{"compound": "tetragonal LaCo2PbSi", "space_group": "I4mm", "method": "r²SCAN+rVV10", "E_form [eV atom⁻¹]": -0.32}
{"compound": "CaYSn2", "space_group": "P4/mmm", "method": "r²SCAN+SOC", "E_form [eV atom⁻¹]": -0.68}
{"compound": "Hf4ZrRh", "space_group": "P4/mmm", "method": "DFT-PBEsol", "E_form [eV atom⁻¹]": -0.28}
{"compound": "monoclinic SrCuIn", "space_group": "C2/m", "method": "SG4", "remark": "doubtful: it includes the strain energy of another functional's geometry", "E_form [eV atom⁻¹]": -0.22}
{"compound": "cubic KRbAgRhF6", "space_group": "F-43m", "method": "DFT-PBEsol", "E_form [eV atom⁻¹]": -1.97}
{"compound": "orthorhombic Ru2IrAg", "space_group": "Pmmm", "method": "DFT-PBEsol", "E_form [eV atom⁻¹]": 0.37}
{"compound": "rhombohedral Ti2PtNiGe2", "space_group": "R3m", "method": "AM05", "remark": "doubtful: it includes the strain energy of another functional's geometry", "E_form [eV atom⁻¹]": -0.78}
{"compound": "magnesium metasilicate post-perovskite", "method": "HSE06+D3(BJ)", "remark": "doubtful: it includes the strain energy of another functional's geometry", "E_form [eV atom⁻¹]": -2.87, "lab value": "MgSiO3 (α1): formation enthalpy -1548.9 kJ/mol (298 K)"}
{"compound": "tetragonal TiAu2Cu", "space_group": "P4mm", "method": "DFT-PBEsol", "E_form [eV atom⁻¹]": -0.21}
{"compound": "trigonal Hg2PtCu3", "space_group": "P-3m1", "method": "PET-OMat-S (machine-learned potential)", "E_form [eV atom⁻¹]": 0.08}
{"compound": "orthorhombic ordered BaZn2Al0.5Ga0.5Ge", "space_group": "Amm2", "method": "PET-MAD-S 1.6 (machine-learned potential)", "E_form [eV atom⁻¹]": -0.40}
{"compound": "rhombohedral BeZnSeTe", "space_group": "R3m", "method": "PET-OMat-S (machine-learned potential)", "E_form [eV atom⁻¹]": -0.57}
{"compound": "tetragonal SrAg2Al2", "space_group": "I4/mmm", "method": "DFT-HSE06", "remark": "doubtful: it includes the strain energy of another functional's geometry", "E_form [eV atom⁻¹]": -0.22}
{"compound": "hexagonal CsBeP", "space_group": "P-6m2", "method": "DFT-PBEsol", "E_form [eV atom⁻¹]": -0.37}
{"compound": "corundum-type indium oxide", "space_group": "R-3c", "method": "MACE-MPA-0 (machine-learned potential)", "E_form [eV atom⁻¹]": -1.72, "lab value": "formation enthalpy -925.92 kJ/mol (α, 298 K)"}
{"compound": "rhombohedral Sn3SSe5", "space_group": "R3", "method": "r²SCAN+D3(BJ)", "E_form [eV atom⁻¹]": -0.47}
{"compound": "trigonal Ca3STe2", "space_group": "P-3m1", "method": "DFT (LDA)", "E_form [eV atom⁻¹]": -1.89}
{"compound": "monoclinic ordered Ga2Se2.5S0.5", "space_group": "Cm", "method": "rVV10", "E_form [eV atom⁻¹]": -0.50}
{"compound": "monoclinic ordered AuAlS0.5Se1.5", "space_group": "C2", "method": "r²SCAN+D3(BJ)-ATM", "remark": "doubtful: it includes the strain energy of another functional's geometry", "E_form [eV atom⁻¹]": -0.63}
{"compound": "monoclinic Mg6TeS5", "space_group": "Cm", "method": "HSE06+D3(BJ)", "E_form [eV atom⁻¹]": -1.43}
{"compound": "trigonal TiMoN2", "space_group": "P312", "method": "PET-OMat-S (machine-learned potential)", "E_form [eV atom⁻¹]": -1.01}
{"compound": "cubic Zr3Zn", "space_group": "Pm-3n", "method": "PET-OMAD-S (machine-learned potential)", "E_form [eV atom⁻¹]": -0.12}
{"compound": "tetragonal Mg4IrCu3", "space_group": "P4/mmm", "method": "DFT (LDA)", "E_form [eV atom⁻¹]": -0.15}
{"compound": "trigonal SnB2O3H2", "space_group": "P31m", "method": "SCAN+rVV10", "E_form [eV atom⁻¹]": -1.55}